Calculated properties

HSE06 on r2SCAN geometries predicts that a Ga atom (bonded to 5 O at 1.86 to 1.98 Å) in InGaZnO₄ (amorphous, quench rate = 270 K/ps) (defect-free, quenched sample 5) (remark: such values missed their lab check; a learned potential made the glass) has a ⁷¹Ga quadrupole coupling C_Q (eQV_zz/h) of -11.5 MHz.